{"formula": "unsupported 8-cation-layer ZrO2 (112) slab cleaved from the tetragonal P42/nmc phase", "case": "indexed on a 3.6 × 3.6 × 5.2 Å cell, with 3 H2O taken up on each face per 37 Å² cell", "xc": "r²SCAN on r²SCAN+rVV10 geometries", "remark": "not checked against measurements; it may have no barrier to the lower form; only metastable", "formation energy relative to monoclinic P21/c bulk and gas-phase H2O at 0 K [meV per cation]": 4.1}
{"formula": "HfO2", "sg": "P4_2/nmc, tetragonal", "case": "La atom occupying a Hf lattice site (LaHf)", "xc": "DFT-r2SCAN", "unpaired electron number in the q = 0 state": 1, "unpaired electron number in the q = -1 state": 0.0, "unpaired electron number in the q = -2 state": 1}
{"formula": "F_i at the (101) twin boundary in MnP-type NiSi", "case": "one solute atom per 1.01 nm²", "xc": "RPBE", "remark": "not checked against measurements", "segregation energy of the most favorable segregation site, with respect to an interstitial site in bulk NiSi (negative for binding) [eV]": -1.81}
{"formula": "threefold-coordinated Si atom (Si_3≡Si•) near the interface of HfO2/SiO2 on Si(001)", "case": "0.7 Å into the Si from interface 4, the lower (001) face of Si against SiO2", "xc": "HISS", "remark": "one site in one model; the same calculation in HSE06 failed its lab check", "+1/0 trap level above the silicon valence band edge [eV]": 0.00, "0/-1 trap level above the silicon valence band edge [eV]": 1.11}
{"formula": "reaction 1/4 [CuCl]4(g) + 1/2 H2(g) → Cu(s) + HCl(g)", "xc": "RPBE//rev-vdW-DF2", "remark": "this method missed its lab check, putting depositions too far uphill", "reaction energy from total electronic energies [eV]": 0.07, "Gibbs reaction energy at 200 °C, all gases at 1 bar each [eV]": -0.04, "Gibbs reaction energy at 300 °C, all gases at 1 bar each [eV]": -0.06, "Gibbs reaction energy at 400 °C, all gases at 1 bar each [eV]": -0.08}
{"formula": "alpha-quartz SiO2", "case": "Bi atom occupying a Si lattice site (BiSi), net spin 1 μB at charge 0 and 0 μB at charge -1", "xc": "DFT-r2SCAN", "remark": "such values missed their lab check", "ΔE_rel at q = 0, initial geometry q = -1 [eV]": 1.27, "ΔE_rel at q = -1, initial geometry q = 0 [eV]": 1.19}
{"formula": "diamond cubic Si", "case": "Rh interstitial (Rh_i), net spin 2 μB at charge +1 and 1 μB at charge 0", "xc": "DFT-r2SCAN", "remark": "such values missed their lab check", "emission FWHM at 0 K for electron capture in charge state +1 [eV]": 0.03}
{"formula": "electron-induced cleavage of a free Ga(OH)2 molecule into neutral Ga(OH), the OH⁺ fragment ion and 2 outgoing electrons", "xc": "r²SCAN-D4//ωB97X-D3(BJ)", "remark": "not checked against measurements", "0 K thermochemical threshold energy [eV]": 15.27}
{"formula": "cubic diamond (C)", "case": "C-C pair (C_i–C_i), charge +1, spin 1/2, about C2h symmetry, nucleus: C with 4 C at 1.51 to 1.55 Å, 2.13 Å from the atom with the most spin, mean of 4 alike", "xc": "DD-PBE0 on HSE06 geometries", "carbon-13 contact hyperfine coupling [MHz]": 31.3, "dipolar part of the ¹³C hyperfine interaction, (A∥ − A_iso)/2 [MHz]": 4.11, "N↑ − N↓ in the atom's Voronoi cell [electrons]": 0.030}
{"formula": "bare TiN(100)", "case": "F atom (bonded to Ti of the surface; one of 3 alike) of reacted NF3 (split into N (on N and Ti) and 3 × F (on Ti)), coverage 0.86 per nm²", "xc": "r²SCAN ΔSCF on r²SCAN+rVV10 geometries", "remark": "not checked against measurements; other products may be lower", "F 1s BE shift (after adding the work function of the surface without adsorbates, reference: F attached to N in NF3 vapor) [eV]": -8.13, "F 1s XPS shift due to initial-state effects, relative to N-bound F in NF3 vapor, after adding the work function of the surface without adsorbate [eV]": -4.84, "screening term in ΔEB(F 1s) relative to N-bound F in NF3(g), with the adsorbate-free work function φ added to the Fermi-referenced EB [eV]": -3.29}
{"formula": "disordered RuO2 layer on Ru(0001), with 3.8 OH per nm² (a model of ruthenium's native oxide)", "case": "inhibitor layer of acetic acid (bound by AcOH + OH* → C2H3O2* + H2O), 1.57 nm² cell, 0.6 molecules per nm²", "xc": "r²SCAN+rVV10", "remark": "one patch of a glass that a learned potential made; sensitive to the site", "vacuum level relative to the Fermi level, E_vac − EF [eV]": 5.26}
{"formula": "Al", "sg": "Fm-3m, cubic", "case": "free-standing 1.84 nm thick (111) film, 8 atomic layers, 300 K, current along [10-1]", "xc": "DFT-r2SCAN", "remark": "not checked against measurements", "conductance per unit width in the ballistic limit (Fermi energy shifted by -0.2 eV) [G₀/nm]": 27.6, "conductance per unit width in the ballistic limit (Fermi energy shifted by -0.1 eV) [G₀/nm]": 27.0, "conductance per unit width in the ballistic limit (Fermi energy shifted by +0.1 eV) [G₀/nm]": 25.9, "conductance per unit width in the ballistic limit (Fermi energy shifted by +0.2 eV) [G₀/nm]": 26.6}
{"formula": "a shorted capacitor of wurtzite Al0.86Sc0.14N (0001) between Mo(111) electrodes", "case": "8 cation planes thick, ordered alloy with zigzag chains of the rarer cation, bcc Mo strained to fit the film, abrupt single-domain model", "xc": "TASK on r²SCAN+rVV10 geometries", "remark": "the same calculation in HSE06 missed its lab check; the electrode is strained by up to 5.8%", "conduction-band offset from the electrode Fermi level (P away from the interface) [eV]": 2.06, "electron SBH at the interface on the head side of the polarization vector [eV]": 1.78, "hole SBH at the interface on the tail side of the polarization vector [eV]": 2.47, "hole injection barrier at the electrode to which the polarization points [eV]": 2.75}
{"formula": "monoclinic P21/c HfO2 co-doped with Gd (6.25%) and Nb (6.25%) on the cation sublattice", "case": "stress-free, one quasi-random Hf28Gd2Nb2O64 cell", "xc": "DFT-r2SCAN", "remark": "not checked against measurements", "pseudocubic lattice parameter, shortest axis [Å]": 5.129, "middle pseudocubic lattice parameter [Å]": 5.199, "maximum pseudocubic lattice parameter [Å]": 5.310}
{"formula": "reaction CH3CH2CH3* → CH3CH2CH2* + H* on CsCl-type RuSi(110)", "xc": "non-spin-polarized r²SCAN+rVV10//rev-vdW-DF2", "remark": "the same calculation in rev-vdW-DF2 missed its lab check; these minima needn't be the lowest", "Ea (forward, from the last local minimum before the TS) [eV]": 1.045, "barrier of the reverse reaction from the nearest minimum on the product side of the transition state [eV]": 0.064}
{"formula": "amorphous InGaZnO_x (In/Ga/Zn molar ratio 3/2/1)", "case": "In atom (neighbours O at 2.04, 2.06, 2.11, 2.22 and 2.36 Å; nearest metal Ga at 3.17 Å; 2.56 Å from the defect) at an O vacancy (charge +1; the missing O was bonded to 1 In, 1 Ga and 1 Zn; nearest metals Ga at 1.9 Å, Zn at 2.5 Å, In at 2.6 Å, In at 3.1 Å and Ga at 3.4 Å)", "xc": "HSE06 on r²SCAN geometries", "remark": "a learned potential made the glass; it may ionize in a larger cell; this form is never the stable one in HSE06", "s-orbital spin population in the atom's PAW sphere [electrons]": 0.004, "p-electron spin moment of the atom within its PAW sphere [electrons]": 0.001, "nd↑ − nd↓ in the atom's PAW sphere [electrons]": 0.000}